First-principles data

gaseous Se(SiMe3)⁺, triplet, cation of: (trimethylsilyl)selenium / r2SCAN-D4//ωB97X-D3(BJ) (remark: the singlet is spin-contaminated, so the true gap is probably about twice this) / electronic energy of the singlet relative to the triplet 0.33 eV
single interstitial Ru atom in a-WN, initially placed in the largest voids and relaxed, averaged over sites / PBEsol on r2SCAN geometries (remark: not checked against measurements; a learned potential made the glass) / solution energy (against bulk Ru) 0.49 eV
beta-Si₃N₄, interstitial Fe, charge 0, spin 1, about S6 symmetry, nucleus: N with 3 Si at 1.74 to 1.75 Å, 2.48 Å from the atom with the most spin, mean of 6 alike / HSE06 / isotropic ¹⁴N hyperfine coupling a 1.98 MHz / axial ¹⁴N hyperfine coupling b (A∥ = a + 2b) 0.71 MHz / quadrupole coupling eQVzz/h of ¹⁴N -1.74 MHz / field-gradient asymmetry η 0.17 / net spin on the atom (in its Voronoi cell) 0.002 electrons / net s spin on the atom (in its PAW sphere) 0.001 electrons
W (110), bare, reaction C4H7O* + H2 → butanal + H* at a full inhibitor layer of butanal (bound by butanal → C4H7O* + ½ H2; 4.0 per nm²), 1.48 nm² supercell / RPBE//r2SCAN+rVV10 (remark: r2SCAN+rVV10 missed its lab check on layers' densities and losses; a lower path may exist; the saddle may be that of another motion) / activation barrier (from the adsorbed state) 1.33 eV / transition-state energy (relative to the separated reactants) 1.45 eV
beta-Ga2O3 (C2/m), Cr on Ga's site, in its lowest form at each charge / r2SCAN (remark: not checked against measurements) / relaxation volume (charge 0) 0.2 Å³
one Au adatom on unsupported graphene with a divacancy whose 4 edge carbons are replaced in alternation by N and O, as adsorbed / r2SCAN+rVV10 (remark: this method missed its lab check) / distance from the sheet's mid-plane 2.33 Å
an isolated pair of neutral Cr and Pt atoms, lowest electronic state found, classical scattering by the repulsive part of the potential, by centre-of-mass energy / scalar-relativistic CCSD(T) (remark: not checked against measurements; less sure, as one determinant describes the pair poorly) / momentum-transfer cross section (at 100 eV) 4.13 Å² / momentum-transfer cross section (at 300 eV) 2.70 Å² / momentum-transfer cross section (at 1000 eV) 1.56 Å² / momentum-transfer cross section (at 3000 eV) 0.860 Å²
SnS₂/SnS₂ bilayer in AbC CbA registry with the top layer rotated in plane by 180°, biaxial strain ε = -4%, site order: bottom to top, uppercase = anion / HSE06-D3(BJ) on r2SCAN+rVV10 geometries (remark: not checked against measurements; sensitive to the layer spacing, which this method didn't relax) / energy relative to AbC AcB stacking 95.79 meV per unit cell